Calculated properties

| compound | space group | method | lattice constant a [Å] | lattice constant b [Å] | lattice constant c [Å] | cell angle β [degrees] |
|---|---|---|---|---|---|---|
| KEuSiS4 | P21 | BLYP | 6.799 | 6.936 | 8.860 | 105.88 |